Computed values

ωB97X-D3(BJ) predicts that the gas-phase oxidative addition Ru(dmbd)(CO)2 + PH3 → RuH(dmbd)(PH2)(CO)2 (dmbd: 2,3-dimethylbutadiene) has a Hirshfeld charge of Ru in the first reactant of 0.30 e, a r(P-H) for the reacting bond of reactant 2 of 1.42 Å, a MBO(P–H) for the reacting bond in the second reactant of 0.98 and a Hirshfeld charge on P in the second reactant of 0.02 e.